Calculated properties

We ran ωB97X-D3(BJ) on gaseous Fe(acac)2 (name: bis(acetylacetonato)iron) and found that its Hirshfeld charge q(Fe) is 0.45 e, its Hirshfeld charge on each acetylacetonato ligand is -0.23 e, its Hirshfeld spin population ρ_spin(Fe) is 3.66 and its Hirshfeld spin population on each acetylacetonato ligand is 0.17.

When the etch step (*Ge)Ge(OH)3 + H2O(g) → *GeH + Ge(OH)4(g) (H2O breaking the last Ge-Ge back bond; once the site has reacted with 2 H2O) on H-terminated Si₀.₅Ge₀.₅(100)-(2×1) surface with one H per dimer atom (1.22 nm² cell) is calculated with transition-state theory on rev-vdW-DF2//r2SCAN+rVV10 (remark: r2SCAN+rVV10 missed its lab check on barriers; one random arrangement of the alloy), the log10 of the pseudo-first-order rate constant in s⁻¹ per free site, from the gas at 1 Torr and 25 °C is -19.0, the log10 of the pseudo-first-order rate constant in s⁻¹ per free site, from the gas at 1 Torr and 250 °C is -10.2, the log10 of the pseudo-first-order rate constant in s⁻¹ per free site, from the gas at 1 Torr and 600 °C is -5.4, the log10 of the rate constant (s⁻¹) from the adsorbed state at 25 °C is -15.0, the log10 of the rate constant (s⁻¹) from the adsorbed state at 250 °C is -3.6 and the log10 of the rate constant (s⁻¹) from the adsorbed state at 600 °C is 2.4.

We ran HSE06-D3//r2SCAN+rVV10 on iPrOH adsorbed on hydroxylated α-Al2O3(0001), with 15.3 bridging OH per nm² (coverage 0.73 per nm², intact) (remark: not checked against measurements) and found that its electronic adsorption energy ΔE_ads, exothermic negative is -0.83 eV.

When a missing Al atom in zirconium trialuminide (space group I4/mmm, no. 139) (the 4c Al site, D023 structure) is calculated with RPBE + dilute-defect thermodynamics (remark: not checked against measurements), the effective energy of formation of the defect at low temperature, stoichiometric crystal is 1.55 eV.

We ran rev-vdW-DF2 on adsorbed TiCl₂ + adsorbed H → adsorbed TiCl + adsorbed HCl on Si-terminated C54-TiSi₂(111) and found that its length of the breaking Ti-Cl bond in the transition state is 3.72 Å, its forming Cl-H bond distance at the TS is 1.55 Å, its TS imaginary mode frequency with a frozen slab (absolute value) is 451 cm^-1, its Q_ads^TS (Bader, net) is 0.32 e and its zero-point energy correction to the forward activation energy is -0.09 eV.

We ran HSE06 + transition-state theory with a kT/h prefactor on a •N≡Ga2Al center near the Si₃N₄ interface with polar Al₀.₂₅Ga₀.₇₅N surfaces (0.8 Å into the Al0.25Ga0.75N from interface 2, the N face, (000-1), of Al0.25Ga0.75N against Si3N4, total charge +1, reaction: N-H + H on an anion → bare N + H2) (remark: one path at one site in one model; an end point may not be fully relaxed; more than one step, with one saddle converged; the path dips below its start; a lower spin state wasn't relaxed; not checked against measurements) and found that its log10 of the forward rate constant (s⁻¹) from the ZPE-corrected barrier at 125 °C is -58.8 and its log10 of the forward rate constant (s⁻¹) from the ZPE-corrected barrier at 400 °C is -29.3.

When Ta ad-cluster of 6 atoms on a freestanding MoS₂ sheet one layer thick, lacking one in 16 of its top S atoms (lowest form found, unreacted with the surface) is calculated with rev-vdW-DF2 (remark: the same calculation in r2SCAN+rVV10 missed its lab check; rests on an intact structure that is metastable against reacting with the surface), the formation energy per atom relative to the bulk metal is 2.02 eV and the E_bind per atom, free-atom reference (positive = stable) is 6.23 eV.

When interstitial H near the interface of Si3N4 on Si(001) (4.3 Å into the amorphous Si3N4 from interface 2, bonded to 1 N at charge +1, bonded to 1 Si at charge -1) is calculated with HSE06 (remark: one site in one model; shallow levels aren't counted), the thermodynamically stable charge state with the Fermi level at the Si valence band maximum is 1 e and the stable charge state at the Si CBM is -1 e.

When the surface reaction Ru(CH₂CHCHCH₂)(ads) + O(ads) → Ru(ads) + CH₂CHCHCH₂O(ads) on Ru(101̄1) is calculated with rev-vdW-DF2 (remark: this method puts whole depositions too far uphill), the reaction energy with each species adsorbed separately is 0.66 eV.

We ran ωB97M-V without VV10//ωB97X-D3(BJ) on gaseous HfMeCl2 (name: dichloro(methyl)hafnium) and found that its net dipole moment is 1.25 D.

We ran PBEsol on N on O's site in a stack of orthorhombic Hf0.5Zr0.5O2 between W(001) electrodes with 6.0 more O per nm² (in the electrode's outer plane at interface 1, at a site bonded to 1 W + 2 Zr, 7.5×10¹³ per cm²) (remark: one site in one model; the defect moves or rebonds away from this site; includes another atom's leaving its site) and found that its qB(N), the net Bader charge is -1.41 e.

We ran ωB97M-V/C-PCM//B3LYP-D4 on the aqueous-phase reaction of Y(OH)₂(OYCl₂(H₂O))(H₂O) with HCl to give YCl₃(H₂O) and Y(OH)₃(H₂O) (undissociated molecules at 1 mol/L in pure water, no explicit solvent) (remark: checked against only a few measurements) and found that its Gibbs free energy of reaction at 25 °C is -8.9 kJ/mol.

We ran transition-state theory on rev-vdW-DF2//r2SCAN+rVV10 on the reaction [C4H9S]* + Hf(NO3)4 → NO3* + [C4H9S]Hf(NO3)3 at a full inhibitor layer of butanethiol (bound by BuSH → C4H9S* + ½ H2; 6.1 per nm²) on clean Cu(111) (1.48 nm² cell, gas at 10 Pa) (remark: not checked against measurements; a surface atom is drawn up, over an unknown barrier; an inhibitor lifts off the surface, over an unknown barrier; from a constrained structure, not a true saddle; includes a rearrangement of the surface; the final products' energy is unknown; the top may be a constrained point on the way into the layer; with estimated vibrations) and found that its common logarithm of the net per-site reaction rate in s⁻¹ at 150 °C, competition from other reactions ignored is -28.0, its common logarithm of the net per-site reaction rate in s⁻¹ at 250 °C, competition from other reactions ignored is -22.8 and its common logarithm of the net per-site reaction rate in s⁻¹ at 350 °C, competition from other reactions ignored is -19.3.

We ran PBE0-D3(BJ)//ωB97X-D3(BJ) on the gas-phase EI fragmentation Ni(CO) + e⁻ → [CO]⁺ + Ni + 2e⁻ (remark: not checked against measurements; the double hybrid and the other functionals disagree) and found that its 0 K thermochemical threshold energy is 15.37 eV.

We ran HSE06 (relaxed in HSE06) on F on O's site in amorphous In-Ga-Zn oxide (In:Ga:Zn = 3:1:2) (remark: a learned potential made the glass; not checked against measurements; some sites trap no further electrons; some of its traps are shallow in r2SCAN, and may ionise in a larger cell) and found that its standard deviation of the (+1/-1) charge transition level over sites is 0.32 eV.

When an O atom (of a hydroxyl; neighbours Zn at 1.97 Å (which has 4 O), Zn at 2.05 Å (4 O), Zn at 2.06 Å (4 O); H at 0.980 Å; 0.98 Å from the defect) at interstitial H (charge -1; as a hydroxyl; nearest metals Zn at 2.5 Å, Zn at 2.6 Å, Zn at 2.7 Å, Zn at 3.0 Å and Zn at 3.0 Å) in a-GaZnO (Ga:Zn = 1:5) is calculated with HSE06 on r2SCAN geometries (remark: such values missed their lab check; a learned potential made the glass; it may ionize in a larger cell; metals trap two of the electrons, and in HSE06 such forms are almost never as stable as charge +1), the ¹⁷O quadrupole coupling C_Q (eQV_zz/h) is -5.63 MHz and the EFG asymmetry parameter η is 0.29.